Computed values

tetragonal Ta₃Mo₅ [I4mm], Va_Ta (q = 0) center (next to 8 Mo and 6 Ta), 32-atom supercell by revTPSS -> near-Fermi-level density of states (DOS, window half-width ≈ 0.4 eV) 0.642 states/eV per atom
tetragonal MgLaSn₂ [I-42m] by r²SCAN -> near-Fermi-level density of states (DOS, window half-width ≈ 0.4 eV) 0.277 states/eV per atom
Hf4Zr2VSb2 [Amm2] by PBEsol -> near-Fermi-level density of states (DOS, window half-width ≈ 0.4 eV) 0.805 states/eV per atom, Hill-averaged shear modulus G_H 46.89 GPa, Young's modulus (Voigt–Reuss–Hill average) 124.4 GPa, max. Γ phonon freq. (computed cell) 269.8 cm-1, mixing energy relative to Zr₆VSb₂ and Hf₆VSb₂ in the P-62m structure 19.80 meV/atom, Poisson's ratio from the Hill-averaged bulk and shear moduli 0.326
monoclinic CaAuZn₃ [C2/c] by r²SCAN -> near-Fermi-level density of states (DOS, window half-width ≈ 0.4 eV) 0.421 states/eV per atom
orthorhombic Mg₂CdY₃Cu₃ [Amm2] by HSE06 -> near-Fermi-level density of states (DOS, window half-width ≈ 0.4 eV) 0.647 states/eV per atom, max. Γ phonon freq. (computed cell) 251.8 cm-1
Ta2NbSiC4 [P3m1], P substituting for C (next to 1 Nb and 3 Ta), 1 in 16 by HISS -> near-Fermi-level density of states (DOS, window half-width ≈ 0.4 eV) 0.274 states/eV per atom
B2 RhIn, Sb_Rh center, substituted fraction x = 1/16 by HSE06 -> near-Fermi-level density of states (DOS, window half-width ≈ 0.4 eV) 0.393 states/eV per atom
Fe6GaSi [P4/mmm], Li substituting for Ga, 1 in 4 by r²SCAN -> near-Fermi-level density of states (DOS, window half-width ≈ 0.4 eV) 0.715 states/eV per atom, spin polarization ratio near the Fermi energy -44.77 %, M_tot per cell 54.47 μ_B, maximum site-projected spin moment 2.535 μ_B
cubic TiAgCu₄ [F-43m], Zn_Cu center, substituted fraction x = 1/16 by PBEsol -> near-Fermi-level density of states (DOS, window half-width ≈ 0.4 eV) 0.573 states/eV per atom
body-centered cubic Nb, Si_Nb center, substituted fraction x = 1/32 by r²SCAN -> near-Fermi-level density of states (DOS, window half-width ≈ 0.4 eV) 1.239 states/eV per atom
tetragonal CaPtSiGe₂ [I4mm], Sc_Ca center, substituted fraction x = 1/5 by HSE06 -> near-Fermi-level density of states (DOS, window half-width ≈ 0.4 eV) 0.259 states/eV per atom
orthorhombic Ta₂NbMoB₄ [Amm2], Heᵢ (q = 0) center, 24-atom supercell by r²SCAN -> near-Fermi-level density of states (DOS, window half-width ≈ 0.4 eV) 0.334 states/eV per atom
ScTiAl6 [P4/mmm] by HISS -> near-Fermi-level density of states (DOS, window half-width ≈ 0.4 eV) 0.306 states/eV per atom
rhombohedral Hf₆C₅ [R-3m], Va_Hf (q = 0) center (site 3 of 3), 33-atom supercell by PBEsol -> near-Fermi-level density of states (DOS, window half-width ≈ 0.4 eV) 0.335 states/eV per atom
monoclinic AgPd₇ [C2/m] by r²SCAN+D3(BJ)-ATM -> near-Fermi-level density of states (DOS, window half-width ≈ 0.4 eV) 1.469 states/eV per atom
Ti4GeC2Bi [P-6m2], neutral Bi-on-Ti antisite (site 2 of 2), 32-atom cell by r²SCAN -> near-Fermi-level density of states (DOS, window half-width ≈ 0.4 eV) 0.569 states/eV per atom
CsCl-type RhAl, Ti_Al center, substituted fraction x = 1/16 by SOGGA -> near-Fermi-level density of states (DOS, window half-width ≈ 0.4 eV) 0.393 states/eV per atom
orthorhombic YCo₂In [Pmma], Al_In center, substituted fraction x = 1/8 by PBEsol -> near-Fermi-level density of states (DOS, window half-width ≈ 0.4 eV) 1.176 states/eV per atom, spin polarization ratio near the Fermi energy -47.64 %, M_tot per cell 17.02 μ_B, maximum site-projected spin moment 1.366 μ_B
cubic AlIrCo₄ [F-43m] by r²SCAN -> near-Fermi-level density of states (DOS, window half-width ≈ 0.4 eV) 0.925 states/eV per atom, spin polarization ratio near the Fermi energy -61.67 %, maximum site-projected spin moment 1.875 μ_B
rhombohedral ZrP [R3m] by SG4 -> near-Fermi-level density of states (DOS, window half-width ≈ 0.4 eV) 0.284 states/eV per atom
rhombohedral BaSrRhGe [R3m] by r²SCAN+SOC -> near-Fermi-level density of states (DOS, window half-width ≈ 0.4 eV) 0.892 states/eV per atom
SrCuTeO6 [P312], neutral Sr interstitial, 27-atom cell by r²SCAN -> near-Fermi-level density of states (DOS, window half-width ≈ 0.4 eV) 0.128 states/eV per atom, maximum site-projected spin moment 0.988 μ_B
monoclinic ZnAuAg₃ [Cm] by r²SCAN+SOC -> near-Fermi-level density of states (DOS, window half-width ≈ 0.4 eV) 0.266 states/eV per atom
tetragonal HfAuAg [P4/nmm], Ag_Au (q = 0) center, 24-atom supercell by optB88-vdW -> near-Fermi-level density of states (DOS, window half-width ≈ 0.4 eV) 0.403 states/eV per atom
triclinic Zr₅TiC₆ [P-1], Cl_C center (next to 6 Zr), substituted fraction x = 1/18 by PBEsol (remark: doubtful: it relaxed to a cell whose proportions differ from the given one's by over 8%) -> near-Fermi-level density of states (DOS, window half-width ≈ 0.4 eV) 0.199 states/eV per atom
monoclinic CaNi₄Al₈ [C2/m], Hᵢ (q = 0) center, 26-atom supercell by vdW-DF3-opt2 -> near-Fermi-level density of states (DOS, window half-width ≈ 0.4 eV) 0.317 states/eV per atom
hexagonal HfZrNbN₃ [P-6m2], Va_Zr (q = 0) center, 48-atom supercell by r²SCAN -> near-Fermi-level density of states (DOS, window half-width ≈ 0.4 eV) 0.275 states/eV per atom
mitrofanovite Pt₃Te₄, vanadium-on-Pt substitution (next to 3 Pt and 3 Te), substituted fraction x = 1/12 by r²SCAN -> near-Fermi-level density of states (DOS, window half-width ≈ 0.4 eV) 0.344 states/eV per atom
tetragonal Hf₃Si₂ [P4/mbm] by LDA -> near-Fermi-level density of states (DOS, window half-width ≈ 0.4 eV) 0.674 states/eV per atom
hexagonal HfRh₆Si₄ [P-6m2], Ir_Rh center (5-fold site), substituted fraction x = 1/18 by vdW-DF3-opt2 -> near-Fermi-level density of states (DOS, window half-width ≈ 0.4 eV) 0.406 states/eV per atom
orthorhombic Ca₂MgCu₃Sn₄ [C222] by HSE03 -> near-Fermi-level density of states (DOS, window half-width ≈ 0.4 eV) 0.336 states/eV per atom
orthorhombic MnCr₂TeO₈ [Cmmm] by PBEsol (remark: not the ground state) -> near-Fermi-level density of states (DOS, window half-width ≈ 0.4 eV) 0.342 states/eV per atom, spin polarization ratio near the Fermi energy 54.63 %, maximum site-projected spin moment 2.183 μ_B